crystal, space group, system, functional, remark, result
the reactant complex of the gas-phase insertion RuCl2(CO)3 + SiF2 → Ru(SiClF2)Cl(CO)3, -, singlet, ωB97M-V//ωB97X-D3(BJ), not checked against measurements, 298 K enthalpy referenced to the isolated reactants -100.2 kJ/mol
(101) surface of α-cristobalite SiO2 with a single-silanol density of 4.9 nm⁻², -, "Si atom (in C4H13N2OSi; bonded to O and 2 N, and to O of the surface) of the adsorbed product of the step O-SiH(NMe2)2* + H2O2 → O-Si(NMe2)2(OH)* + H2O (earlier: SiH(NMe2)3 binds at O-H and loses NMe2 as HNMe2), coverage 0.61 per nm²", r²SCAN on r²SCAN+rVV10 geometries, the product may have lower forms, "Si Bader charge (ground state) 3.15 e; Si Bader charge (core-hole state, incl. hole charge) 3.27 e; extra electrons in the adsorbate's Bader volumes with the core hole relative to the ground state (overestimate of charge transfer) 0.20"
diffusion of the pair of substitutional Si and a vacancy on Ta sites along the (10-12) twin boundary in WC-type TaN, -, -, DFT (r2SCAN), not checked against measurements; not relaxed in its magnetic state, "defect segregation energy, E_seg, from the TaN bulk to the boundary (negative for attraction) -1.51 eV"
WF6 on fluorinated MgO(111) (13.1 bridging F/nm²), -, "coverage 1.09 per nm², intact", RPBE-D3//r²SCAN+rVV10, not checked against measurements, ΔE_ads (negative means binding) -0.31 eV
Cu monomer at an A step (square microfacet) on Pd(111), -, -, r²SCAN+rVV10, this method missed its lab check on metal adatoms; the slab's magnetism may be an artefact, "E_ads at the step foot (vs. free atom, negative = bound) -4.088 eV"
3C-SiC, -, "Li_C defect, charge +1, 2 unpaired electrons, Li relaxed off the site, like an interstitial beside a vacancy, no free-carrier scattering", HSE06 (partly with r²SCAN force constants) + T-matrix and Boltzmann transport, "the same calculation in r2SCAN missed its lab check on dopants that give free carriers; the defect's scattering is probably a little low; leaves out scattering by the defect's spin or reorientation; may not be converged in the phonon mesh; from a small supercell, whose images affect the defect strongly; rough, as a distortion around the defect is nearly unstable", defect density threshold for 10% suppression of κ_ph at T = 300 K 4.9e+17 per cm³; defect density threshold for 50% suppression of κ_ph at T = 300 K 1.1e+19 per cm³
CuAl2, "I4/mcm, no. 140", "randomly distributed substitutional Co on Cu sites, 2.9 per 100 lattice sites, or 9% of the Cu sites", r²SCAN on PBEsol geometries, -, "g(E_F), electronic density of states per atom at the Fermi level 0.35 states/(eV atom)"
"MoF6 adsorbed on bare TiN(111), ending in Ti", -, "coverage 1.08 per nm², reacted: split into MoF2 (on Ti) and 4 × F (on Ti), 4 Mo-F bonds opened", vdW-DF2, the same calculation in r2SCAN+rVV10 missed its lab check; other products may be lower, reactive adsorption energy from the gas (negative if exothermic) -12.19 eV
α-Al2O3, -, "Mg_Al–C_Al pair, charge +1, spin 1/2, about C1 symmetry, nucleus: Mg with 6 O at 1.94 to 2.27 Å, part of the defect, 1.96 Å from the atom with the most spin", hybrid DFT (HSE06), -, magnesium-25 quadrupole coupling constant eQV_zz/h 7.58 MHz; electric field gradient asymmetry parameter 0.57; net unpaired spin inside the atomic Voronoi polyhedron -0.002 electrons; N_s↑ − N_s↓ in the atom's PAW sphere -0.001 electrons; integrated p spin density inside the atomic PAW sphere -0.001 electrons
zinc blende GaP, "F-43m, no. 216", "S_P–O_P pair, charge +1, spin 1/2, about Cs symmetry, nucleus: P with 4 Ga at 2.36 Å, 5.98 Å from the atom with the most spin, mean of 2 alike", r²SCAN on HSE06 geometries, this charge is never the stable one, net unpaired spin inside the atomic Voronoi polyhedron 0.018 electrons
interstitial O near the SiO2/4H-SiC interfaces on both polar faces (model 3), -, "2.8 Å into the amorphous SiO2 from interface 1, the Si face, (0001), of 4H-SiC against SiO2, bonded to 2 Si at charge 0, bonded to 2 Si at charge -2, Fermi level at the VBM of 4H-SiC, against O2 molecules", DFT (r2SCAN), one site in one model; the defect moves or rebonds away from this site; not checked against measurements, defect formation energy in charge state 0 1.54 eV
a-Ga-Zn-O (cation ratio Ga:Zn = 1:2), -, "O atom (bonded to 1 Ga and 2 Zn; 3.70 Å from the defect) at an O vacancy holding one H (charge +1; as H on metal; the missing O was bonded to 2 Ga and 1 Zn; nearest metals Zn at 1.9 Å, Ga at 2.0 Å, Ga at 2.4 Å, Zn at 3.2 Å and Ga at 3.3 Å)", LAK on r²SCAN geometries, such values missed their lab check; a learned potential made the glass, C_Q (e²qQ/h) of ¹⁷O 4.83 MHz
gaseous SnBrI3, -, name: bromotriiodotin, binary-encounter-Bethe (BEB) theory on G0W0 levels//ωB97X-D3(BJ), not checked against measurements, total electron impact ionisation cross-section at 12 eV 2.25 Å²; total electron impact ionisation cross-section at 15 eV 7.11 Å²; total electron impact ionisation cross-section at 20 eV 13.5 Å²; total electron impact ionisation cross-section at 30 eV 20.6 Å²; total electron impact ionisation cross-section at 50 eV 24.3 Å²; total electron impact ionisation cross-section at 70 eV 23.8 Å²
Al3Hf, "I4/mmm, no. 139", "free-standing wire, 0.81 nm across and running along [100],, D022 structure, 12 atoms per repeat, as Al9Hf3", PBEsol on rescaled r²SCAN geometries, this method missed its lab check on elements' work functions, WF 3.92 eV
V_O near the HfSiO4/Si(001) interface, -, "1.2 Å into the amorphous HfSiO4 from interface 2, the lower (001) face of Si against HfSiO4, at a site bonded to 1 Hf + 1 Si", hybrid DFT (HSE06), one site in one model, "total spin moment in charge state +1 1 μB; d_min(Si-Hf) across the vacancy, q = +1 3.99 Å; largest local magnetic moment by Hirshfeld analysis, on Si, charge state +1 0.49 μB"
zircon-type ZrSiO4, -, "Y_Zr–Y_Zr pair, charge -1, spin 1/2, about Cs symmetry", r²SCAN on HSE06 geometries, -, net unpaired spin on all oxygen atoms combined 1.04 electrons; net unpaired spin on all silicon atoms combined -0.02 electrons; net unpaired spin on all yttrium atoms combined -0.01 electrons; net unpaired spin on all zirconium atoms combined -0.01 electrons
gaseous H2, -, name: hydrogen, G0W0@ωB97X-D3(BJ)//ωB97X-D3(BJ), -, "BE of occupied level 1 (levels counted from the highest, degeneracies grouped) 16.2 eV"
(001)-cut slab of alpha-PbO2-type SnO2 (Pbcn) with 10 cationic layers and vacuum on both sides, -, "indexed on a 4.7 × 5.7 × 5.2 Å cell, bare", r²SCAN+rVV10, not checked against measurements, mean surface M–(μ_2-O) bond distance 1.99 Å; ⟨q_Bader⟩ of surface O_2c -1.20 e; mean surface M–(μ_3-O) bond distance 2.13 Å; ⟨q_Bader⟩ of surface O_3c -1.26 e
antipolar orthorhombic (Pbca) HfO2 with Ca on 3.12% of the cation sites and W on 3.12% of the cation sites, -, "stress-free, one quasi-random Hf30CaWO64 cell", DFT (LDA), not checked against measurements, ΔE vs. Pca2_1 -19.8 meV per formula unit
amorphous In-Ga-Zn oxide (In:Ga:Zn = 3:2:1), -, "O atom (bonded to 2 In and 1 Ga; 3.30 Å from the defect) at an O vacancy with one H 2.9 Å away (charge -1; as H on metal; the missing O was bonded to 1 In, 1 Ga and 2 Zn; the metals nearest to the vacant site are Ga at 1.7 Å, In at 1.9 Å, Zn at 2.2 Å, Zn at 2.3 Å and In at 3.6 Å)", DFT (r2SCAN), "such values missed their lab check; a learned potential made the glass; it may ionize in a larger cell; metals trap two of the electrons, and in HSE06 such forms are almost never as stable as charge +1", C_Q (e²qQ/h) of ¹⁷O 4.00 MHz; quadrupolar asymmetry parameter η_Q 0.20
amorphous In-Ga oxide (In:Ga = 1:5), -, "O atom (bonded to 3 Ga; 2.97 Å from the defect) at an O vacancy holding one H (charge +1; as H on metal; the missing O was bonded to 4 Ga; nearest metals Ga at 1.9 Å, Ga at 2.2 Å, Ga at 2.3 Å, Ga at 2.5 Å and Ga at 3.3 Å)", LAK on r²SCAN geometries, such values missed their lab check; a learned potential made the glass, C_Q (e²qQ/h) of ¹⁷O 4.80 MHz
the aqueous cleavage of the Al-N bond of Al(NH2)2(NH3)-NHAl(NH2)2(NH3) (a cluster model of AlN) by OH⁻, -, "3 further explicit waters, etchant at 1 mol/L, hydrolysis", LC-ωPBE-D3(BJ)/SMD//B3LYP-D4, "this method missed its lab check; a structure keeps a stray imaginary mode; the metal has fewer neighbors than in many solids, so may react far more easily than its film; the metal may hold too few waters; ωB97M-V's barriers on metals are below measured ones; forms with a further bridge, which can be much lower, were left out", ΔG‡ at 25 °C (maximum rise in G from the reactants or any prior minimum) 38.1 kJ/mol; log10 of the pseudo-first-order Eyring rate constant per bond in s⁻¹ at 25 °C and 1 mol/L etchant 6.1
TiSi2, "P6_222, no. 180", "C40 structure, in shear on (0001) along [01-10], other stresses relaxed", DFT (r2SCAN), -, volume strain ε_V under 21% applied shear strain -0.1 %; volume strain ε_V under 23.5% applied shear strain 0.1 %; volume strain ε_V under 24.5% applied shear strain 0.2 %; volume strain ε_V under 25.4% applied shear strain 0.4 %; volume strain ε_V under 26.2% applied shear strain 0.6 %; volume strain ε_V under 28% applied shear strain 0.8 %
fluorinated monoclinic HfO2(-111) surface (18.3 F/nm²), -, "C atom (bonded to 3 F and C) of intact adsorbed CF3COOH, coverage 0.76 per nm²", PBEsol ΔSCF on r²SCAN+rVV10 geometries, "not checked against measurements; the surface is metastable, as it has a lower form; a bond of the surface opens", ΔBE(C 1s) vs. C bonded to 3 F and C in CF3COOH(g) -0.16 eV
gaseous TeCl(OtBu), -, name: (tert-butoxo)chlorotellurium, binary-encounter-Bethe (BEB) theory on G0W0 levels//ωB97X-D3(BJ), not checked against measurements, energy of the electron-impact ionisation cross-section maximum 70 eV
Si_Ti substitution in amorphous HfO2 and amorphous SiO2 stacked between TiN(001) electrodes with 1.7 more O atoms per nm², -, "in the electrode's outer plane at interface 1 (with the amorphous HfO2), at a site bonded to 5 N + 1 O, 8.6×10¹³ per cm²", DFT (r2SCAN), one site in one model, "Si–O bond length, the shortest bond of the Si atom 1.760 Å; Bader partial charge of Si 3.11 e"
gaseous NbCl4(OtBu)⁻, -, "doublet, anion of: (tert-butoxo)tetrachloroniobium", ωB97X-D3(BJ), -, Hirshfeld charge q(Nb) 0.62 e; least positive Hirshfeld charge at a single Cl center -0.40 e; highest q_Hirshfeld among the Cl atoms -0.32 e; q_Hirshfeld(OtBu) -0.20 e; Hirshfeld spin population on the Nb atom 0.81; lowest Hirshfeld spin population (N_α − N_β) on one Cl atom 0.04
anatase TiO2(101) fluorinated to 10.3 F per nm², -, "reaction TiI* + F* + SiI4(g) → TiI2* + SiFI3(g) at a top Ti atom (originally bonded to 4 O and 2 F), 1.16 nm² cell", RPBE//r²SCAN+rVV10, not checked against measurements; a state may be metastable, reaction energy of ligand uptake 0.55 eV
a-In-Zn-O (cation ratio In:Zn = 2:1), -, "O atom (bonded to 4 In; 3.70 Å from the defect) at an O vacancy holding one H (charge +1; as H on metal; the missing O was bonded to 3 In and 1 Zn; nearest metals In at 2.3 Å, In at 2.4 Å, In at 2.4 Å, Zn at 2.7 Å and In at 2.9 Å)", HSE06 on r²SCAN geometries, such values missed their lab check; a learned potential made the glass; the structure isn't a minimum in HSE06; includes a lasting rearrangement of the glass, C_Q (e²qQ/h) of ¹⁷O 2.01 MHz
an N dangling bond (backed by three Ga) with added F near the interface of Al2O3 on Al0.25Ga0.75N(0001), -, "1.2 Å into the Al0.25Ga0.75N from interface 2, the N face, (000-1), of Al0.25Ga0.75N against Al2O3", hybrid DFT (HSE06), one site in one model; the passivant doesn't stay bonded at the defect; the defect moves or rebonds away from this site; its depth differs with its charge, "total spin moment in charge state -2 0.00 μB; F–Al bond length, the shortest bond of the F atom, in charge state -2 1.850 Å; intrinsic atomic orbital charge, F atom, q = -2 -0.52 e"
amorphous InGaZnO_x (In/Ga/Zn molar ratio 2/3/1), -, "In atom (neighbours O at 2.05, 2.10, 2.12, 2.13 and 2.21 Å; nearest metal Ga at 3.04 Å; 4.11 Å from the defect) at an O vacancy (charge +1; the missing O was bonded to 1 In and 2 Ga; nearest metals Ga at 1.8 Å, In at 2.0 Å, Ga at 2.2 Å, Zn at 3.0 Å and In at 3.2 Å)", LAK on r²SCAN geometries, a learned potential made the glass; this form is never the stable one in HSE06, N_s↑ − N_s↓ in the atom's PAW sphere 0.002 electrons; p component of the local spin magnetization in the PAW sphere 0.002 electrons; d spin density integrated over the atom's PAW sphere 0.001 electrons
unsupported (101) thin film of I41/amd anatase TiO2 with a thickness of 6 metal-atom layers, -, "2×1 cell, bare, doped with 2 La for Ti and 1 O vacancy per 39 Å² cell, dopants in the middle layers", one-shot HSE06 on r²SCAN+rVV10 orbitals and geometries, not checked against measurements, solution energy (taking up hexagonal La2O3 and giving off rutile TiO2) 0.443 eV per La